Calculated properties

InRhF6 (space group R-3) / PBEsol / shear modulus (Hill average) 26.32 GPa / Young's modulus (Hill average) 63.45 GPa / elastic constant C11 60.45 GPa / elastic constant C12 4.30 GPa / elastic constant C13 35.20 GPa
MgLaPd2Al (space group I-4m2) / r2SCAN (remark: without LO-TO splitting) / top optical phonon 303 cm-1
Rb2ZnGeSe4 (space group I-42m) / r2SCAN / calculated smallest direct gap 2.424 eV
LaRhGa6 (space group P4/mmm) / PBEsol / lowest optical phonon at the zone centre (negative if imaginary) 62.15 cm⁻¹ / resistivity from phonons at 300 K (in the basal plane) 17.61 μΩ cm / resistivity from phonons at 300 K (along c) 29.42 μΩ cm / electron-phonon coupling constant λ 0.442 / electrons' mean free path at 300 K 7.932 nm
YZrF6 (space group Fm-3m) / HSE06 / density of states within about 0.2 eV of the Fermi level 0.820 states/eV per atom
MnPd2PtO6 (space group Cmmm), +1.5% biaxial strain in the (001) plane, other dimensions held / HSE06 / largest spin moment on one atom 4.471 μB / energy relative to the unstrained cell 7.965 meV/atom / mean in-plane stress, positive in tension 7.431 GPa
ordered Zn0.5Hg0.5O (space group C2/c), -4.5% biaxial strain in the (001) plane / PBEsol / volume 12.7 Å³/atom
Sr2SnPbSi (space group Pm) / HSE12s / density of states within about 0.2 eV of the Fermi level 0.314 states/eV per atom
BeZn4S3Te2 (space group R3m) / r²SCAN+D3(BJ)-ATM / calculated smallest direct gap 0.979 eV
PdNi2AgSn2 (space group Cmmm), +0.8% biaxial strain in the (100) plane / HSE06 / calculated band gap 0.00 eV
SrCaAu2Sb2 (space group Cm) / SOGGA11 / density of states within about 0.4 eV of the Fermi level 0.270 states/eV per atom
YVIr2Al (space group I-4m2) / PBEsol / elastic constant C33 251.1 GPa / elastic constant C44 32.19 GPa / Poisson's ratio (Hill average) 0.426
GaGeP (space group P3m1), +1.5% shear strain between [0001] and [11-20] / PET-OMat-S (machine-learned potential) / energy relative to the unstrained cell 0.634 meV/atom / shear stress 0.622 GPa
ordered Mg0.75Zn0.25Se (space group Amm2) / HLE17 / mean electron mass 0.26 m_e
Fe2GaC (space group C2/m) / HSE06 (remark: not the ground state) / density of states within about 0.2 eV of the Fermi level 0.227 states/eV per atom / spin polarisation near the Fermi level -22.01 % / largest spin moment on one atom 1.798 μB
TaNbCo2Si2 (space group P-4m2), -0.75% biaxial strain in the (001) plane / PBEsol / calculated band gap 0.96 eV
CsAcOSe (space group R3m) / r2SCAN / volume 30.5 Å³/atom
YAgSn (space group P-6m2) / PBEsol (remark: doubtful) / phonon-limited resistivity at 300 K 41.4 μΩ cm
InGaNAs (space group R3m) / LDA / calculated band gap 0.00 eV
beta-MnB, +2% biaxial strain in the (100) plane, other dimensions held / PET-OMat-S (machine-learned potential) (remark: without LO-TO splitting) / top optical phonon 709 cm-1
Sn2Ge2SSe3 (space group R3m) / HSE06 / energy of formation -0.27 eV/atom
Sr2ZnIn3 (space group Cm) / r2SCAN / mean distance from the Zn site to its 4 nearest neighbours 2.856 Å
Rb2AgTlI4 (space group P2/m), on the lattice of Rb2KTlI4 / SevenNet-0+D3(BJ) (machine-learned potential) / lowest optical phonon at the zone centre (negative if imaginary) -40.33 cm⁻¹
cubic LaH2 / PBEsol+SOC / density of states within about 0.4 eV of the Fermi level 0.319 states/eV per atom